Simulation summary

At the r²SCAN+U level, CdMn7O12 in Im-3 shows a cadmium phonon band centre of 79 1/cm, a manganese phonon band centre of 276 1/cm and an oxygen phonon band centre of 387 1/cm.

At the r²SCAN+rVV10 level, orthorhombic C₇H₅CuN₃O₂ in Pnma, no. 62 shows a copper phonon band centre of 199 1/cm, a carbon phonon band centre of 864 1/cm, an oxygen phonon band centre of 519 1/cm, a nitrogen phonon band centre of 647 1/cm and a hydrogen phonon band centre of 1665 1/cm.

According to r²SCAN, trigonal BaPdTeO₆ in P312, no. 149 has a barium phonon band centre of 95 1/cm, a palladium phonon band centre of 266 1/cm, a tellurium phonon band centre of 248 1/cm and an oxygen phonon band centre of 456 1/cm.

At the r²SCAN+rVV10 level, ice XI (water) shows a hydrogen phonon band centre of 1707 1/cm and an oxygen phonon band centre of 381 1/cm.

At the r²SCAN+rVV10 level, triclinic AuPS₄ in P1̄, no. 2 shows a gold phonon band centre of 112 1/cm, a phosphorus phonon band centre of 411 1/cm and a sulfur phonon band centre of 255 1/cm.

According to r²SCAN, monoclinic Ba₂NdAlO₅ in P2₁, no. 4 has a barium phonon band centre of 95 1/cm, a neodymium phonon band centre of 143 1/cm, an aluminum phonon band centre of 478 1/cm and an oxygen phonon band centre of 361 1/cm.

According to r²SCAN+rVV10, rhombohedral BiSb₃Te₆ in R3m, no. 160 has a bismuth phonon band centre of 70 1/cm, an antimony phonon band centre of 89 1/cm and a tellurium phonon band centre of 90 1/cm.

At the r²SCAN level, kesterite copper zinc germanium sulfide in I4̄, no. 82 shows a copper phonon band centre of 119 1/cm, a zinc phonon band centre of 148 1/cm, a germanium phonon band centre of 203 1/cm and a sulfur phonon band centre of 278 1/cm.

According to r²SCAN, AgZn2GaS4 in I-42m has a silver phonon band centre of 77 1/cm, a zinc phonon band centre of 142 1/cm, a gallium phonon band centre of 185 1/cm and a sulfur phonon band centre of 272 1/cm.

At the r²SCAN level, monoclinic Cs₄IrO₄ in C2/m, no. 12 shows a cesium phonon band centre of 68 1/cm, an iridium phonon band centre of 142 1/cm and an oxygen phonon band centre of 345 1/cm.

According to r²SCAN, rhombohedral RbZn₂(BO₃)Cl₂ in R32, no. 155 has a rubidium phonon band centre of 68 1/cm, a zinc phonon band centre of 185 1/cm, a boron phonon band centre of 904 1/cm, an oxygen phonon band centre of 510 1/cm and a chlorine phonon band centre of 142 1/cm.

At the r²SCAN+rVV10 level, orthorhombic Na₂SrMgBi₂ in Pmc2₁, no. 26 shows a sodium phonon band centre of 129 1/cm, a strontium phonon band centre of 104 1/cm, a magnesium phonon band centre of 195 1/cm and a bismuth phonon band centre of 67 1/cm.

At the r²SCAN+U level, rhombohedral Fe₂SiO₄ (iron orthosilicate) in R3̄, no. 148 shows an iron phonon band centre of 207 1/cm, a silicon phonon band centre of 562 1/cm and an oxygen phonon band centre of 475 1/cm.

At the r²SCAN+rVV10 level, Mg2Cd2TeSe3 in C2 shows a magnesium phonon band centre of 245 1/cm, a cadmium phonon band centre of 98 1/cm, a tellurium phonon band centre of 105 1/cm and a selenium phonon band centre of 139 1/cm.

According to r²SCAN+U, cubic CuFe₅O₈ in F4̄3m, no. 216 has a copper phonon band centre of 142 1/cm, an iron phonon band centre of 242 1/cm and an oxygen phonon band centre of 429 1/cm.

According to r²SCAN+rVV10, CuAsTe3 in Cmc21 has a copper phonon band centre of 134 1/cm, an arsenic phonon band centre of 104 1/cm and a tellurium phonon band centre of 101 1/cm.